According to r2SCAN+rVV10, a Cl atom (bonded to Ir of the surface) of reacted Cl2 (split into 2 × Cl (on Ir)) on (2×2) phase of fcc-site O on Ir(111) at 1/4 ML coverage (coverage 0.98 × 10¹⁴ cm⁻²) (remark: other products may be lower) has a Cl(adsorbate)-Ir(surface) bond distance of 2.29 Å and a height along the surface normal, measured from the adsorbate-free slab's topmost heavy atom of 1.1 Å.